## gallium mononitride (GaN), Mn-for-Ga substitution complexed with an O-for-N substitution (MnGa–ON), charge +1, spin 2, about Cs symmetry, nucleus: Ga with 4 N at 1.94 to 1.98 Å, 3.13 Å from the atom with the most spin, mean of 2 alike
r2SCAN on HSE06 geometries results
remark: the isotropic part lacks core polarization; in a test radical the isotropic part was over 25% off the all-electron value
⁶⁹Ga isotropic hyperfine coupling: 11.0 MHz
dipolar hyperfine coupling T(⁶⁹Ga) (A∥ = A_iso + 2T): 0.64 MHz

## beta-gallium sesquioxide [C2/m], Ag-for-Ga substitution (AgGa), charge -1, spin 1/2, on the Ga site with 6 O at a mean 2.00 Å, about C1 symmetry, nucleus: Ga with 6 O at 1.90 to 2.09 Å, 3.08 Å from the atom with the most spin
hybrid DFT (HSE06) results
remark: the isotropic part lacks core polarization
⁶⁹Ga isotropic hyperfine coupling: -14.2 MHz
dipolar hyperfine coupling T(⁶⁹Ga) (A∥ = A_iso + 2T): 0.33 MHz